Calculations on the O vacancy (VO) in Y4GeO8 (space group Pnma) (4c site (0.12, 0.25, 0.78)) with r2SCAN with HSE06 band edges (remark: further charges may be stable) yield a double donor level (+2/+1) above E_v of 3.18 eV, a double donor level (+2/+1) below E_c of 1.82 eV, a donor level (+1/0) above E_v of 4.02 eV and a donor level (+1/0) below E_c of 0.98 eV.
With r2SCAN with HSE06 band edges, we obtain for a Cl-for-O substitution (ClO) in Zn3Mo2O9 (space group P2_1/m) (on the 2e position, fractional coordinates 0.58, 0.25, 0.16) (remark: further charges may be stable) a donor level (+1/0) above E_v of 3.12 eV and a donor level (+1/0) below E_c of 1.38 eV.
With DD-RSH-CAM, we obtain for a vanadium-for-Sr substitution in BaSr3F8 (space group Pm-3m) a triple donor level (+3/+2) above E_v of 1.84 eV, a triple donor level (+3/+2) below E_c of 10.65 eV, a double donor level (+2/+1) above E_v of 3.87 eV, a double donor level (+2/+1) below E_c of 8.61 eV, a donor level (+1/0) above E_v of 7.87 eV and a donor level (+1/0) below E_c of 4.61 eV.
With HSE06, we obtain for interstitial Te (Te_{i}) in Te2O3F2 (space group P-1) a transition level (+6/+4) above E_v of 0.91 eV, a transition level (+6/+4) below E_c of 3.74 eV, a transition level (+4/+2) above E_v of 1.82 eV, a transition level (+4/+2) below E_c of 2.84 eV, a transition level (+2/0) above E_v of 2.35 eV and a transition level (+2/0) below E_c of 2.31 eV.
Calculations on Eu on Cd's site in CdCON2H4Cl2 (space group P-1) with r2SCAN+rVV10 with HSE06 band edges yield a donor level (+1/0) above E_v of 2.07 eV, a donor level (+1/0) below E_c of 3.18 eV, a transition level (0/-2) above E_v of 4.70 eV and a transition level (0/-2) below E_c of 0.56 eV.
With r2SCAN with HSE06 band edges, we obtain for a Cl-for-O substitution (ClO) in TbTaO4 (terbium orthotantalate) (space group C2/c) (crystallographic site 8f, atomic coordinates (0.16, 0.29, 0.66)) (remark: further charges may be stable; 4f levels left out) a donor level (+1/0) above E_v of 4.25 eV and a donor level (+1/0) below E_c of 1.46 eV.
Calculations on Br on Te's site in IrSbTe (space group P213) with r2SCAN with HSE06 band edges (remark: further charges may be stable) yield a donor level (+1/0) above E_v of 1.23 eV and a donor level (+1/0) below E_c of 0.03 eV.
Calculations on a Sm-for-Hg substitution (SmHg) in Cu2HgGeSeS3 (space group Cm) with r2SCAN with HSE06 band edges (remark: 4f levels left out) yield a donor level (+1/0) above E_v of 0.94 eV and a donor level (+1/0) below E_c of 0.01 eV.
Calculations on a Li-for-Sr substitution (LiSr) in Sr6ScAl(BO3)6 (space group R-3) with DD-RSH-CAM (remark: further charges may be stable) yield an acceptor level (0/-1) above E_v of 2.39 eV and an acceptor level (0/-1) below E_c of 6.66 eV.
Calculations on interstitial In in delafossite AgInO2 (space group R-3m) with HSE06 (remark: further charges may be stable) yield a double donor level (+2/+1) above E_v of 0.42 eV, a double donor level (+2/+1) below E_c of 1.20 eV, a donor level (+1/0) above E_v of 1.56 eV and a donor level (+1/0) below E_c of 0.06 eV.
Calculations on interstitial Zn (Zn_{i}) in CaZn2As2 (space group P-3m1) with HSE06 (remark: further charges may be stable) yield a double donor level (+2/+1) above E_v of 0.18 eV, a double donor level (+2/+1) below E_c of 1.10 eV, a donor level (+1/0) above E_v of 0.63 eV and a donor level (+1/0) below E_c of 0.65 eV.
Calculations on the Ga vacancy (VGa) in CuGaOS (space group P2_1/c) with r2SCAN with HSE06 band edges (remark: further charges may be stable) yield a triple acceptor level (-2/-3) above E_v of 0.68 eV and a triple acceptor level (-2/-3) below E_c of 0.65 eV.